{"formula": "ZrMoO4", "sg": "P2/c", "xc": "r2SCAN+U", "remark": "the magnetic order is undecided", "magnetic moment [μB/atom]": 0.3}
{"formula": "hexagonal CdTe", "experiment": "CdTe (F-43m): formation enthalpy -24 kcal/mol (300 K)", "xc": "r2SCAN", "formation energy [eV/atom]": -0.6}